tetragonal Zn4CsP2As (P4/mmm, no. 123) was studied in PBEsol, where its a equals 4.062 Å, its lattice constant c equals 10.38 Å, its ρ_calc equals 5.151 g/cm^3 and its average distance from each atom to its closest neighbor equals 2.583 Å.